At the GGA-PBEsol level, Ba4Fe3PbO12 [Im-3m] (remark: doubtful) shows a spin polarization near the Fermi level of -39.50 %.
At the r²SCAN level, Os_Ru in pyrochlore Ca2Ru2O7 (1 in every 8 substituted) shows a spin polarization near the Fermi level of -13.27 %.